DFT results

RbCsO6Cl2 (space group R3m, rhombohedral), I(Cl) center (site 2 of 2), 1 out of 6 by HSE06@PBE -> computed maximum gap around the Fermi energy 5.861 eV, computed occupied-unoccupied gap 5.861 eV
ordered In0.75Ga0.25As (space group P-43m, cubic), Sn(Ga) center, 1 out of 4 by MACE-MPA-0 (machine-learned potential) -> substitution energy E_sub 0.87 eV